Simulation summary

crystal; symmetry; case; theory; remark; result
cubic Sc2O3; Ia-3; Zr–Al complex (Zr_Sc–Al_Sc), q = -1, Sc sites with Sc–O = 2.12 Å (×6) and Sc–O = 2.08–2.16 Å (×6), respectively; DFT-r2SCAN; such values missed their lab check; "initial-state shift in O 1s core-electron binding energy (ΔCEBE) from its perfect-crystal value, for a single atom 1.2 Å from the defect center -0.20 eV; initial-state shift in O 1s core-electron binding energy (ΔCEBE) from its perfect-crystal value, for a single atom 1.4 Å from the defect center -0.20 eV; initial-state shift in O 1s core-electron binding energy (ΔCEBE) from its perfect-crystal value, for a single atom 2.4 Å from the defect center -0.32 eV; initial-state shift in O 1s core-electron binding energy (ΔCEBE) from its perfect-crystal value, for a single atom 2.6 Å from the defect center -0.32 eV; O 1s core-electron binding energy shift ΔCEBE referenced to defect-free bulk (initial-state model, mean of 2 atoms at a distance of 2.8 Å from the defect centre) 0.11 eV; initial-state shift in O 1s core-electron binding energy (ΔCEBE) from its perfect-crystal value, for a single atom 3.2 Å from the defect center -0.24 eV"
monoclinic ZrO2; P21/c; Ga–Cl complex (Ga_Zr–Cl_O), 0 charge state, on the oxygen site with 3 zirconium neighbors between 2.05 and 2.16 Å; DFT-r2SCAN; such values missed their lab check; "initial-state shift in O 1s core-electron binding energy (ΔCEBE) from its perfect-crystal value, for a single atom 3.4 Å from the defect center 0.09 eV; initial-state shift in O 1s core-electron binding energy (ΔCEBE) from its perfect-crystal value, for a single atom 3.5 Å from the defect center 0.02 eV; initial-state shift in O 1s core-electron binding energy (ΔCEBE) from its perfect-crystal value, for a single atom 3.7 Å from the defect center -0.04 eV; initial-state shift in O 1s core-electron binding energy (ΔCEBE) from its perfect-crystal value, for a single atom 3.9 Å from the defect center 0.08 eV; initial-state shift in O 1s core-electron binding energy (ΔCEBE) from its perfect-crystal value, for a single atom 4.0 Å from the defect center 0.02 eV; initial-state shift in O 1s core-electron binding energy (ΔCEBE) from its perfect-crystal value, for a single atom 5.0 Å from the defect center 0.20 eV"
monoclinic HfO2; -; Sc–Sc complex (Sc_Hf–Sc_Hf), charge state 0; DFT-r2SCAN; such values missed their lab check; "O 1s BE shift vs. defect-free bulk in the initial-state approximation (single atom 3.0 Å from the defect centre, higher-valued of 2 environments at this distance) -0.05 eV; initial-state shift in O 1s core-electron binding energy (ΔCEBE) from its perfect-crystal value, for a single atom 3.1 Å from the defect center 2.77 eV; initial-state shift in O 1s core-electron binding energy (ΔCEBE) from its perfect-crystal value, for a single atom 3.2 Å from the defect center -0.16 eV; initial-state shift in O 1s core-electron binding energy (ΔCEBE) from its perfect-crystal value, for a single atom 3.8 Å from the defect center -0.09 eV; initial-state shift in O 1s core-electron binding energy (ΔCEBE) from its perfect-crystal value, for a single atom 3.9 Å from the defect center 0.00 eV; initial-state shift in O 1s core-electron binding energy (ΔCEBE) from its perfect-crystal value, for a single atom 5.4 Å from the defect center 0.20 eV"
sapphire (Al2O3); -; Si–La complex (Si_Al–La_Al), charge state -1; DFT-r2SCAN; such values missed their lab check; "initial-state shift in O 1s core-electron binding energy (ΔCEBE) from its perfect-crystal value, for a single atom 1.3 Å from the defect center 0.26 eV; initial-state shift in O 1s core-electron binding energy (ΔCEBE) from its perfect-crystal value, for a single atom 1.9 Å from the defect center -1.89 eV; initial-state shift in O 1s core-electron binding energy (ΔCEBE) from its perfect-crystal value, for a single atom 2.0 Å from the defect center 0.54 eV; initial-state shift in O 1s core-electron binding energy (ΔCEBE) from its perfect-crystal value, for a single atom 2.3 Å from the defect center -1.17 eV; initial-state shift in O 1s core-electron binding energy (ΔCEBE) from its perfect-crystal value, for a single atom 2.5 Å from the defect center 0.59 eV; initial-state shift in O 1s core-electron binding energy (ΔCEBE) from its perfect-crystal value, for a single atom 2.6 Å from the defect center -0.70 eV"
monoclinic Ga2O3; -; Sn–C complex (Sn_Ga–C_O), charge state -1, O site with 4 Ga neighbours at 1.87–2.07 Å and Ga site with 6 O neighbours at 1.94–2.07 Å; DFT-r2SCAN; such values missed their lab check; "oxygen 1s initial-state chemical shift in binding energy, referenced to the perfect lattice, for the atom with the 2nd highest value among 4 distinct kinds lying 3.1 Å from the centre of the defect -0.51 eV; O 1s binding energy shift from the defect-free crystal in the initial-state approximation, for one atom 3.1 Å from the defect centre (highest value of 4 site types at this distance) 0.01 eV; O 1s core-electron binding energy shift ΔCEBE referenced to defect-free bulk (initial-state model, mean of 2 atoms at a distance of 3.8 Å from the defect centre) -0.55 eV; initial-state shift in O 1s core-electron binding energy (ΔCEBE) from its perfect-crystal value, for a single atom 3.9 Å from the defect center -0.55 eV"
hexagonal GeO2; -; vacancy–F complex (V_O–F_O), charge state -1; DFT-r2SCAN; such values missed their lab check; "oxygen 1s initial-state chemical shift in binding energy, referenced to the perfect lattice and averaged over the 2 atoms in the lower-valued of 2 distinct sets lying 4.2 Å from the centre of the defect -0.83 eV; O 1s BE(defective) − BE(pristine), initial state only, 2-atom mean for the higher-valued of 2 kinds of site at 4.2 Å from the defect centre -0.67 eV"
hexagonal La2O3; P-3m1; Si on La's site next to interstitial H, charge -2; DFT-r2SCAN; such values missed their lab check; initial-state shift in O 1s core-electron binding energy (ΔCEBE) from its perfect-crystal value, for a single atom 5.5 Å from the defect center -0.45 eV
Hf1 O4 Zr1; Pc; vacancy–La complex (V_O–La_Hf), polar orthorhombic, layer-by-layer Hf/Zr ordering on (001), defect charge -1, O site (nearest neighbors: 2 Hf at 2.04–2.13 Å, 1 Zr at 2.17 Å); DFT-r2SCAN; such values missed their lab check; "initial-state shift in O 1s core-electron binding energy (ΔCEBE) from its perfect-crystal value, for a single atom 2.4 Å from the defect center -0.33 eV; O 1s binding energy shift from the defect-free crystal in the initial-state approximation, for one atom 2.6 Å from the defect centre (lower value of 2 site types at this distance) -0.23 eV; O 1s BE shift vs. defect-free bulk in the initial-state approximation (single atom 2.6 Å from the defect centre, higher-valued of 2 environments at this distance) 0.12 eV; initial-state shift in O 1s core-electron binding energy (ΔCEBE) from its perfect-crystal value, for a single atom 2.7 Å from the defect center -0.33 eV; initial-state shift in O 1s core-electron binding energy (ΔCEBE) from its perfect-crystal value, for a single atom 2.8 Å from the defect center -0.31 eV; O 1s binding energy shift from the defect-free crystal in the initial-state approximation, for one atom 3.0 Å from the defect centre (lower value of 2 site types at this distance) -0.14 eV"
rhombohedral LaAlO3; R-3c; Sb on Al's site, charge +2; DFT-r2SCAN; such values missed their lab check; O 1s core-electron binding energy shift ΔCEBE referenced to defect-free bulk (initial-state model, mean of 6 atoms at a distance of 1.9 Å from the defect centre) 1.27 eV
tetragonal SrTiO3; I4/mcm; Mg–F complex (Mg_Ti–F_O), charge state -1, at the O site coordinated by 2 Ti (1.96 Å) and 4 Sr (2.76 Å); DFT-r2SCAN; such values missed their lab check; "O 1s core-electron binding energy shift ΔCEBE referenced to defect-free bulk (initial-state model, mean of 4 atoms at a distance of 2.2 Å from the defect centre) -0.32 eV; initial-state shift in O 1s core-electron binding energy (ΔCEBE) from its perfect-crystal value, for a single atom 3.0 Å from the defect center -0.29 eV; initial-state shift in O 1s core-electron binding energy (ΔCEBE) from its perfect-crystal value, for a single atom 3.4 Å from the defect center 0.03 eV; O 1s core-electron binding energy shift ΔCEBE referenced to defect-free bulk (initial-state model, mean of 2 atoms at a distance of 3.5 Å from the defect centre) 0.01 eV; initial-state shift in O 1s core-electron binding energy (ΔCEBE) from its perfect-crystal value, for a single atom 3.6 Å from the defect center 0.05 eV; initial-state shift in O 1s core-electron binding energy (ΔCEBE) from its perfect-crystal value, for a single atom 4.9 Å from the defect center 0.39 eV"
MgO; Fm-3m; Li on Mg's site next to Sc on Mg's site, charge 0; DFT-r2SCAN; such values missed their lab check; "O 1s core-electron binding energy shift ΔCEBE referenced to defect-free bulk (initial-state model, mean of 2 atoms at a distance of 1.5 Å from the defect centre) 0.21 eV; oxygen 1s initial-state chemical shift in binding energy, referenced to the perfect lattice and averaged over the 2 atoms in the lower-valued of 2 distinct sets lying 2.6 Å from the centre of the defect -0.38 eV; O 1s BE(defective) − BE(pristine), initial state only, 2-atom mean for the higher-valued of 2 kinds of site at 2.6 Å from the defect centre 0.53 eV; O 1s core-electron binding energy shift ΔCEBE referenced to defect-free bulk (initial-state model, mean of 2 atoms at a distance of 3.3 Å from the defect centre) -0.42 eV; O 1s core-electron binding energy shift ΔCEBE referenced to defect-free bulk (initial-state model, mean of 2 atoms at a distance of 3.4 Å from the defect centre) 0.45 eV"
ZrSiO4; I41/amd; P on Si's site next to a vacancy of Zr, charge -1; DFT-r2SCAN; such values missed their lab check; "O 1s binding energy shift from the defect-free crystal in the initial-state approximation, for one atom 1.4 Å from the defect centre (lower value of 2 site types at this distance) -0.43 eV; O 1s BE shift vs. defect-free bulk in the initial-state approximation (single atom 1.4 Å from the defect centre, higher-valued of 2 environments at this distance) -0.09 eV; O 1s binding energy shift from the defect-free crystal in the initial-state approximation, for one atom 2.5 Å from the defect centre (lower value of 2 site types at this distance) -1.66 eV; O 1s BE shift vs. defect-free bulk in the initial-state approximation (single atom 2.5 Å from the defect centre, higher-valued of 2 environments at this distance) -1.37 eV; O 1s core-electron binding energy shift ΔCEBE referenced to defect-free bulk (initial-state model, mean of 2 atoms at a distance of 2.8 Å from the defect centre) 0.34 eV; O 1s binding energy shift from the defect-free crystal in the initial-state approximation, for one atom 2.9 Å from the defect centre (lower value of 2 site types at this distance) -1.51 eV"